Within GFN1-xTB (tight binding), B4P2AsSb [P3m1] is found to have a Voigt–Reuss–Hill shear modulus of 117.0 GPa, a Young's modulus (Voigt–Reuss–Hill average) of 278.2 GPa, a stiffness matrix element C11 of 323.5 GPa, a stiffness matrix element C12 of 70.67 GPa, a stiffness matrix element C13 of 44.78 GPa and a stiffness matrix element C33 of 375.6 GPa.
GaIn2Ir3Hf3Mg3 [Imm2] was studied in PET-OMAD-S (machine-learned potential), where its Voigt–Reuss–Hill shear modulus equals 41.77 GPa, its Young's modulus (Voigt–Reuss–Hill average) equals 114.1 GPa, its highest Γ-point phonon frequency of the simulation cell equals 317.3 cm⁻¹, its enthalpy of mixing ΔH_mix from the F-43m end members MgHfIrIn and MgHfIrGa equals 0.066 meV atom⁻¹, its isotropic Poisson ratio (VRH) equals 0.366 and its longitudinal sound speed in the polycrystalline material equals 4.050 km/s.
Within DFT-PBEsol, Ga3AlP2Sb2 [R3m] is found to have a Voigt–Reuss–Hill shear modulus of 35.42 GPa, a Young's modulus (Voigt–Reuss–Hill average) of 89.50 GPa, a stiffness matrix element C11 of 112.3 GPa, a stiffness matrix element C12 of 39.58 GPa, a stiffness matrix element C13 of 32.94 GPa and a stiffness matrix element C33 of 132.5 GPa.
Ge5SnS4Se2 [P-3m1] was studied in PET-OMAD-S (machine-learned potential), where its Voigt–Reuss–Hill shear modulus equals 31.20 GPa, its Young's modulus (Voigt–Reuss–Hill average) equals 80.71 GPa, its stiffness matrix element C11 equals 102.9 GPa, its stiffness matrix element C12 equals 31.79 GPa, its stiffness matrix element C13 equals 56.63 GPa and its stiffness matrix element C33 equals 93.00 GPa.
K6Ag2IBr3 [C2] was studied in PET-MAD-S 1.6 (machine-learned potential), where its Voigt–Reuss–Hill shear modulus equals 6.83 GPa, its Young's modulus (Voigt–Reuss–Hill average) equals 17.15 GPa, its isotropic Poisson ratio (VRH) equals 0.256, its longitudinal sound speed in the polycrystalline material equals 2.683 km/s, its polycrystalline transverse sound velocity equals 1.537 km/s and its elastic-constant Debye temperature T_D equals 149.7 K.
MoN2F4 [P-1] was studied in rVV10, where its Voigt–Reuss–Hill shear modulus equals 7.65 GPa, its Young's modulus (Voigt–Reuss–Hill average) equals 20.02 GPa, its maximum spin magnetic moment on a single atom equals 1.197 μB and its isotropic Poisson ratio (VRH) equals 0.308.
In6PAs5 [P3m1] was studied in DFT-PBEsol, where its Voigt–Reuss–Hill shear modulus equals 26.06 GPa, its Young's modulus (Voigt–Reuss–Hill average) equals 67.83 GPa, its stiffness matrix element C11 equals 94.31 GPa, its stiffness matrix element C12 equals 43.05 GPa, its stiffness matrix element C13 equals 31.44 GPa and its stiffness matrix element C33 equals 111.3 GPa.
Within optB88-vdW, Li2CsAsBr6 [R-3] is found to have a Voigt–Reuss–Hill shear modulus of 8.23 GPa, a Young's modulus (Voigt–Reuss–Hill average) of 21.40 GPa, a stiffness matrix element C11 of 35.25 GPa, a stiffness matrix element C12 of 12.19 GPa and a stiffness matrix element C13 of 9.86 GPa.
Hg3BeS4 [P-43m] was studied in PET-OMat-S (machine-learned potential), where its Voigt–Reuss–Hill shear modulus equals 23.10 GPa, its Young's modulus (Voigt–Reuss–Hill average) equals 61.08 GPa, its stiffness matrix element C11 equals 76.49 GPa, its stiffness matrix element C12 equals 47.75 GPa, its stiffness matrix element C44 equals 31.75 GPa and its isotropic Poisson ratio (VRH) equals 0.322.
Within SevenNet-l3i5 (machine-learned potential), TiNbCu4Al2 [Pmm2] is found to have a Voigt–Reuss–Hill shear modulus of 48.21 GPa, a Young's modulus (Voigt–Reuss–Hill average) of 129.6 GPa, an isotropic Poisson ratio (VRH) of 0.344, a longitudinal sound speed in the polycrystalline material of 5.559 km/s, a polycrystalline transverse sound velocity of 2.711 km/s and an elastic-constant Debye temperature T_D of 374.4 K.
Within MACE-MPA-0 (machine-learned potential), KSnP [R3m] is found to have a Voigt–Reuss–Hill shear modulus of 19.34 GPa, a Young's modulus (Voigt–Reuss–Hill average) of 47.89 GPa, a stiffness matrix element C11 of 62.88 GPa, a stiffness matrix element C12 of 17.18 GPa, a stiffness matrix element C13 of 15.93 GPa and a stiffness matrix element C33 of 51.71 GPa.
Within DFT-PBEsol, CdCa2O3 [P-3m1] is found to have a Voigt–Reuss–Hill shear modulus of 63.00 GPa, a Young's modulus (Voigt–Reuss–Hill average) of 161.7 GPa, a stiffness matrix element C11 of 217.7 GPa, a stiffness matrix element C12 of 82.04 GPa and a stiffness matrix element C13 of 79.34 GPa.
Pd3Ti2ZrSi3 [P3m1] was studied in PET-OMat-S (machine-learned potential), where its Voigt–Reuss–Hill shear modulus equals 58.26 GPa, its Young's modulus (Voigt–Reuss–Hill average) equals 153.8 GPa, its stiffness matrix element C11 equals 228.8 GPa, its stiffness matrix element C12 equals 102.5 GPa, its stiffness matrix element C13 equals 94.56 GPa and its stiffness matrix element C33 equals 238.4 GPa.
Within PET-OMat-S (machine-learned potential), TiNbGe2 [P2/m] is found to have a Voigt–Reuss–Hill shear modulus of 46.08 GPa, a Young's modulus (Voigt–Reuss–Hill average) of 123.5 GPa, an isotropic Poisson ratio (VRH) of 0.340, a longitudinal sound speed in the polycrystalline material of 5.177 km/s, a polycrystalline transverse sound velocity of 2.548 km/s and an elastic-constant Debye temperature T_D of 333.0 K.
GaAsSSe3 [P1] was studied in DFT-PBEsol, where its Voigt–Reuss–Hill shear modulus equals 12.20 GPa, its Young's modulus (Voigt–Reuss–Hill average) equals 30.54 GPa, its isotropic Poisson ratio (VRH) equals 0.252, its longitudinal sound speed in the polycrystalline material equals 2.844 km/s and its polycrystalline transverse sound velocity equals 1.639 km/s.
Within MACE-MPA-0 (machine-learned potential), GaBiAg2O4 [P-3m1] is found to have a Voigt–Reuss–Hill shear modulus of 22.61 GPa, a Young's modulus (Voigt–Reuss–Hill average) of 62.91 GPa, a stiffness matrix element C11 of 109.6 GPa, a stiffness matrix element C12 of 76.90 GPa, a stiffness matrix element C13 of 68.68 GPa and a stiffness matrix element C33 of 272.8 GPa.
HgBa2O3 [R-3m] was studied in PET-OMat-S+D3(BJ) (machine-learned potential), where its Voigt–Reuss–Hill shear modulus equals 12.91 GPa, its Young's modulus (Voigt–Reuss–Hill average) equals 36.00 GPa, its stiffness matrix element C11 equals 72.95 GPa, its stiffness matrix element C12 equals 38.23 GPa, its stiffness matrix element C13 equals 44.52 GPa and its stiffness matrix element C33 equals 131.4 GPa.
AlNaAsH [P6_3mc] was studied in PET-OMat-S (machine-learned potential), where its Voigt–Reuss–Hill shear modulus equals 22.28 GPa, its Young's modulus (Voigt–Reuss–Hill average) equals 55.08 GPa, its stiffness matrix element C11 equals 91.20 GPa, its stiffness matrix element C12 equals 25.84 GPa, its stiffness matrix element C13 equals 17.43 GPa and its stiffness matrix element C33 equals 38.77 GPa.
MnMg3Se2Te2 [R3m] was studied in DFT-PBEsol (remark: not the ground state), where its Voigt–Reuss–Hill shear modulus equals 12.58 GPa, its Young's modulus (Voigt–Reuss–Hill average) equals 34.38 GPa, its stiffness matrix element C11 equals 63.39 GPa, its stiffness matrix element C12 equals 34.32 GPa, its stiffness matrix element C13 equals 30.92 GPa and its stiffness matrix element C33 equals 68.13 GPa.
ordered Cs0.5Rb1.5S [P-4m2] was studied in SevenNet-l3i5+D3(BJ) (machine-learned potential), where its Voigt–Reuss–Hill shear modulus equals 5.86 GPa, its Young's modulus (Voigt–Reuss–Hill average) equals 15.70 GPa, its stiffness matrix element C11 equals 23.96 GPa, its stiffness matrix element C12 equals 15.38 GPa, its stiffness matrix element C13 equals 9.85 GPa and its stiffness matrix element C33 equals 29.28 GPa.
Within PET-MAD-S 1.6 (machine-learned potential), ordered TiAsTe0.25Se0.75 [C2] is found to have a Voigt–Reuss–Hill shear modulus of 60.89 GPa, a Young's modulus (Voigt–Reuss–Hill average) of 149.9 GPa, a highest Γ-point phonon frequency of the simulation cell of 306.9 cm⁻¹, an enthalpy of mixing ΔH_mix from the Immm end members TiAsTe and TiAsSe of 11.56 meV atom⁻¹, an isotropic Poisson ratio (VRH) of 0.231 and a longitudinal sound speed in the polycrystalline material of 5.257 km/s.
PdPtGe4 [P4/mmm] was studied in PET-OMAD-S (machine-learned potential), where its Voigt–Reuss–Hill shear modulus equals 6.90 GPa, its Young's modulus (Voigt–Reuss–Hill average) equals 20.30 GPa, its stiffness matrix element C11 equals 124.5 GPa, its stiffness matrix element C12 equals 117.0 GPa, its stiffness matrix element C13 equals 108.3 GPa and its stiffness matrix element C33 equals 130.1 GPa.
SrBa2O3 [P-3m1] was studied in PET-MAD-S 1.6+D3(BJ) (machine-learned potential), where its Voigt–Reuss–Hill shear modulus equals 46.10 GPa, its Young's modulus (Voigt–Reuss–Hill average) equals 115.9 GPa, its stiffness matrix element C11 equals 138.3 GPa, its stiffness matrix element C12 equals 47.36 GPa, its stiffness matrix element C13 equals 52.36 GPa and its stiffness matrix element C33 equals 135.3 GPa.
Experimentally, MgSiO3 (enstatite, orthorhombic pyroxene) has a shear modulus of 75.7 GPa (298 K, isotropic average). Experimentally, MgSiO3 (phase not stated) has a Young's modulus of 90 GPa (ceramic). MgSiO3 [R32] was studied in rigid-ion Morse (force field), where its Voigt–Reuss–Hill shear modulus equals 75.21 GPa, its Young's modulus (Voigt–Reuss–Hill average) equals 202.0 GPa, its stiffness matrix element C11 equals 339.9 GPa, its stiffness matrix element C12 equals 177.6 GPa, its stiffness matrix element C13 equals 110.5 GPa and its stiffness matrix element C33 equals 457.0 GPa.
Within PET-OMAD-S (machine-learned potential), Ag2HgSiS2Se2 [Fmm2] is found to have a Voigt–Reuss–Hill shear modulus of 16.03 GPa, a Young's modulus (Voigt–Reuss–Hill average) of 44.06 GPa, an isotropic Poisson ratio (VRH) of 0.374, a longitudinal sound speed in the polycrystalline material of 3.672 km/s, a polycrystalline transverse sound velocity of 1.645 km/s and an elastic-constant Debye temperature T_D of 193.3 K.
Rb2PdSSe [Imm2] was studied in DFT-PBEsol, where its Voigt–Reuss–Hill shear modulus equals 15.52 GPa, its Young's modulus (Voigt–Reuss–Hill average) equals 40.14 GPa, its isotropic Poisson ratio (VRH) equals 0.293, its longitudinal sound speed in the polycrystalline material equals 3.340 km/s and its polycrystalline transverse sound velocity equals 1.806 km/s.
Zn3Hg3S5Se [P3m1] was studied in DFT-PBEsol, where its Voigt–Reuss–Hill shear modulus equals 21.84 GPa, its Young's modulus (Voigt–Reuss–Hill average) equals 58.94 GPa, its stiffness matrix element C11 equals 90.95 GPa, its stiffness matrix element C12 equals 51.02 GPa and its stiffness matrix element C13 equals 46.35 GPa.
Within PET-MAD-S 1.6+D3(BJ) (machine-learned potential), ordered GaBr0.75Cl0.25 [Cm] (remark: doubtful: it relaxed to a cell whose proportions differ from the given one's by over 8%) is found to have a Voigt–Reuss–Hill shear modulus of 12.25 GPa, a Young's modulus (Voigt–Reuss–Hill average) of 30.14 GPa, a highest Γ-point phonon frequency of the simulation cell of 333.9 cm⁻¹ and an isotropic Poisson ratio (VRH) of 0.230.
Within PET-MAD-S 1.6 (machine-learned potential), Zr2CSi [Pmc2_1] is found to have a Voigt–Reuss–Hill shear modulus of 114.0 GPa, a Young's modulus (Voigt–Reuss–Hill average) of 280.2 GPa, an isotropic Poisson ratio (VRH) of 0.229, a longitudinal sound speed in the polycrystalline material of 7.182 km/s, a polycrystalline transverse sound velocity of 4.258 km/s and an elastic-constant Debye temperature T_D of 573.2 K.
Within SevenNet-l3i5 (machine-learned potential), Au3V [Pm-3m] is found to have a Voigt–Reuss–Hill shear modulus of 30.78 GPa, a Young's modulus (Voigt–Reuss–Hill average) of 84.90 GPa, a stiffness matrix element C11 of 146.9 GPa, a stiffness matrix element C12 of 102.3 GPa, a stiffness matrix element C44 of 38.18 GPa and an isotropic Poisson ratio (VRH) of 0.379.
half-Heusler LiAlSn [F-43m] was studied in PET-OMAD-S (machine-learned potential), where its Voigt–Reuss–Hill shear modulus equals 28.33 GPa, its Young's modulus (Voigt–Reuss–Hill average) equals 69.99 GPa, its stiffness matrix element C11 equals 72.63 GPa, its stiffness matrix element C12 equals 29.81 GPa, its stiffness matrix element C44 equals 34.17 GPa and its isotropic Poisson ratio (VRH) equals 0.235.
Within EAM (force field), Ti2PtAl3 [Cmmm] (remark: doubtful: it relaxed to a cell whose proportions differ from the given one's by over 8%) is found to have a Voigt–Reuss–Hill shear modulus of 29.80 GPa, a Young's modulus (Voigt–Reuss–Hill average) of 81.88 GPa, an isotropic Poisson ratio (VRH) of 0.374, a longitudinal sound speed in the polycrystalline material of 4.867 km/s, a polycrystalline transverse sound velocity of 2.185 km/s and an elastic-constant Debye temperature T_D of 288.3 K.